Simulation summary

| Formula | System | Functional | Calculated direct gap E_g,dir [eV] |
|---|---|---|---|
| WMoO6 | sheet | r2SCAN | 1.099 |